Computed values

RPBE on r²SCAN+rVV10 geometries run on TiC(001)/P4mm-KNbO3(001)/TiC(001) capacitor under short-circuit boundary conditions, 16 cation planes thick, ending in NbO2 below and KO above, rock-salt TiC strained to fit the film, abrupt single-domain model, polarized toward the top interface (remark: the same calculation in HSE06 missed its lab check; the electrode is strained by up to 8.1%; sensitive to the k-mesh; carriers spilled into the film in r2SCAN+rVV10, so barriers and fields reflect a pinned band edge, not the interface) finished: electron barrier (interface that the polarization points away from) = 0.05 eV, electron barrier (interface that the polarization points toward) = -0.52 eV, hole barrier (interface that the polarization points away from) = 1.59 eV, hole barrier (interface that the polarization points toward) = 2.16 eV
r²SCAN+rVV10 run on cluster of 2 copper atoms on the (0001) face of α-Al2O3 fluorinated with 15.3 bridging fluorine atoms per square nanometer, lowest-energy isomer identified, without surface reaction (remark: this method missed its lab check) finished: binding energy per atom against isolated adatoms (positive if bound) = 1.18 eV, energy to detach one atom as an isolated adatom = 2.37 eV, energy per atom relative to the bulk metal = 2.81 eV, binding energy per atom against free atoms (positive if bound) = 1.33 eV